DFT results

Calculations on Mg3BN3 in No. 123 with SOGGA yield a theoretical highest occupied to lowest unoccupied eigenvalue gap of 0.061 eV.
Calculations on PdCrO4(110) in No. 109 (8.9 Å film) with DFT-PBEsol yield a surface energy per unit area of 0.56 J/m2.
With DD-PBE0, we obtain for In_Al in MgAl2O4 in No. 63 (1 in 12) a theoretical widest DOS gap near the Fermi level EF of 8.018 eV and a theoretical highest occupied to lowest unoccupied eigenvalue gap of 8.018 eV.
With DFT (r2SCAN), we obtain for a neutral La vacancy in La4Sn3 in I-43d (28-atom cell, Sn-rich) a formation energy of 1.76 eV.